At the PBEsol+D3 level, tetragonal ZnAg2Cl4 [I-4] (remark: doubtful: it includes the strain energy of another functional's geometry) shows a formation energy of -0.75 eV/atom.

At the HSE06 level, hexagonal Al3Cu2RhZr3 [P-62m] shows a formation energy of -0.66 eV/atom.

According to LDA, Sr4Pt2Pd [R-3m] (remark: doubtful: it includes the strain energy of another functional's geometry) has a formation energy of -0.63 eV/atom.

According to HSE06, cubic AlIrTcTa [F-43m] (remark: doubtful: it includes the strain energy of another functional's geometry) has a formation energy of -0.98 eV/atom.

At the r2SCAN level, orthorhombic Pt3Pd3W2 [C222] shows a formation energy of -0.15 eV/atom.

At the mBEEF level, monoclinic Al8Ni4Pt2IrCu [C2/m] (remark: doubtful: it includes the strain energy of another functional's geometry) shows a formation energy of -0.86 eV/atom.

According to HSE06, chalcopyrite-ordered Ga2AsSb has a formation energy of -0.34 eV/atom.

According to r2SCAN, tetragonal NbTa3Hf4N4 [I4mm] has a formation energy of -1.23 eV/atom.

At the r2SCAN+SOC level, RaPo [Fm-3m] (remark: doubtful: it includes the strain energy of another functional's geometry) shows a formation energy of -1.65 eV/atom.

According to WC, orthorhombic CdV2O6 (cadmium metavanadate) [Amm2] (remark: doubtful: it includes the strain energy of another functional's geometry) has a formation energy of -1.99 eV/atom.

At the r2SCAN level, orthorhombic VBaN3 [Cmcm] (remark: doubtful: it includes the strain energy of another functional's geometry) shows a formation energy of -1.03 eV/atom.

At the LDA level, trigonal WPtSrO6 [P312] (remark: doubtful: it includes the strain energy of another functional's geometry) shows a formation energy of -2.17 eV/atom.

According to HSE06, orthorhombic SnAl2Sr3Ge [Imm2] (remark: doubtful: it includes the strain energy of another functional's geometry) has a formation energy of -0.55 eV/atom.

At the PBEsol level, chalcopyrite ZnGeSb2 [I-42d] shows a formation energy of 0.03 eV/atom.

According to MS1, V2GaC [P63/mmc] (remark: doubtful: it includes the strain energy of another functional's geometry) has a formation energy of -0.53 eV/atom.

At the HSE06 level, tetragonal AgZnRh4Sc2B [I4mm] shows a formation energy of -0.83 eV/atom.

At the MACE-MPA-0 (machine-learned potential) level, Mg4PdAl [I422] shows a formation energy of -0.31 eV/atom.

At the r2SCAN+D3(BJ)-ATM level, monoclinic BaAs3 [P2_1/c] shows a formation energy of -0.77 eV/atom.

At the LAK level, monoclinic Zr2Te5S [Pm] (remark: doubtful: it includes the strain energy of another functional's geometry) shows a formation energy of -0.78 eV/atom.

At the MS-PBEl level, tetragonal PbSnGa2Mg8 [I4/mmm] shows a formation energy of -0.10 eV/atom.

At the MACE-MPA-0 (machine-learned potential) level, rhombohedral Rh2Cr2C [R-3m] shows a formation energy of -0.14 eV/atom.

At the r2SCAN+rVV10 level, tetragonal InLa3Mg2 [P4/mmm] shows a formation energy of -0.28 eV/atom.

At the r2SCAN+rVV10 level, trigonal Ag2CaSrAs2 [P-3m1] shows a formation energy of -0.89 eV/atom.

According to BEEF-vdW, TaTi2SnS8 [P2/m] has a formation energy of -1.01 eV/atom.

According to rev-vdW-DF2, monoclinic Zr3Hf3S2Se10 [Cm] has a formation energy of -1.42 eV/atom.

At the HSE06 level, ScTiNi [Pnma] (remark: doubtful: it includes the strain energy of another functional's geometry) shows a formation energy of -0.38 eV/atom.

According to PBEsol, cubic MgBa2H6 [Fm-3m] has a formation energy of -0.49 eV/atom.

According to PBEsol, trigonal Ga2Hf6N [P-3m1] has a formation energy of -0.65 eV/atom.

At the mBEEF level, tetragonal CuRh8 [I4/mmm] (remark: doubtful: it includes the strain energy of another functional's geometry) shows a formation energy of 0.06 eV/atom.

At the r2SCAN level, orthorhombic Al5Co6Nb [Cmmm] (remark: doubtful: it includes the strain energy of another functional's geometry) shows a formation energy of -0.50 eV/atom.

According to r2SCAN, orthorhombic NbTa2AsP2 [Amm2] has a formation energy of -0.93 eV/atom.

At the r2SCAN level, In2Ga6AsPSb6 [Imm2] shows a formation energy of -0.26 eV/atom.